Computed values

| Compound | System | Method | Remark | Result |
|---|---|---|---|---|
| O(2×2)/Ru(0001) surface with hcp-site O at 1/4 ML coverage | Ge atom (in GeH3; bonded to 3 H, and to 3 Ru of the surface) of reacted GeH4 (split into GeH3 (on Ru) and H (on Ru)), adsorbate coverage of 0.99 per nm² | r2SCAN+rVV10 | other products may be lower | shortest bond length Ge-H 1.53 Å; longest bond length Ge-H 1.80 Å; shortest bond length Ge-Ru (to the surface) 2.50 Å; longest bond length Ge-Ru (to the surface) 2.89 Å; height above the adsorbate-free surface's top heavy atom 1.0 Å |
| amorphous phase of In-Ga-Zn-O with 2:1:3 cation stoichiometry | O atom (bonded to 1 In and 3 Zn; 3.37 Å from the defect) at an O vacancy (charge 0; the missing O was bonded to 2 In and 2 Zn; nearest metals Zn at 1.6 Å, In at 1.7 Å, In at 2.4 Å, Zn at 2.4 Å and Zn at 3.7 Å) | HSE06 on r2SCAN geometries | such values missed their lab check; a learned potential made the glass | quadrupole coupling C_Q of ¹⁷O -2.69 MHz |
| a shorted capacitor of polar (Pca21) Hf0.5Zr0.5O2 (001) between O-ended RuO2(100) electrodes | 8 cation planes thick, ordered alloy, rutile RuO2 strained to fit the film, abrupt single-domain model, polarization counted from cubic fluorite | RPBE on r2SCAN+rVV10 geometries | the same calculation in r2SCAN+rVV10 missed its lab check; sensitive to spin; includes any change in the interface's bonding | change in the electron barrier on polarization switching (pointing away from the electrode minus toward it) 1.46 eV |
| defective SrTiO₃ (perovskite, 4 f.u. cell, 1 Sr vacancy + 1 O vacancy) | lowest-energy configuration found, zero stress, space group P1, pseudocubic axes a ≤ b ≤ c, single-domain response at 0 K and constant strain | PBEsol | the same calculation in r2SCAN+rVV10 missed its lab check; functionals disagree over twofold along one direction; functionals disagree on whether it's polar; the cell is polar, so this may be a frozen ferroelectric's response; omits the quantum motion that keeps real SrTiO3 non-polar | mean static permittivity 36.3; static permittivity along a 37.2; static permittivity along b 20.5; static permittivity along c 51.1 |